First-principles data

With r2SCAN, we obtain for Cs(O2)2Cl (I4/mmm) a magnetization M of 0.00 μB/atom. With r2SCANh, we obtain for PdTi$_{2}$O$_{6}$ (No. 65) an average volume per atom of 10.4 Å³ per atom. With r2SCAN, we obtain for Mn$_{2}$Pd$_{4}$As (No. 115) an E(lowest non-altermagnetic order) − E(lowest altermagnetic order) of -30.4 meV per magnetic atom. Calculations on La$_{2}$ZnRhSe$_{6}$ (No. 166) with r2SCAN+rVV10 yield a magnetization M of 0.00 μB/atom.